First-principles data

Q: What does DFT-HSE06 give for an extra oxygen atom in an interstitial position near the (001) Si/SiO₂ boundary (atomistic model 2) (5.7 Å from interface 2 on the a-SiO₂ side, q = 0: 1 O + 1 Si neighbours, q = -2: 2 Si neighbours) (remark: one site in one model; shallow levels aren't counted)?
A: The stable charge state q for E_F = E_V (Si) is 0.00 e and the stable charge state at the Si CBM is -2 e.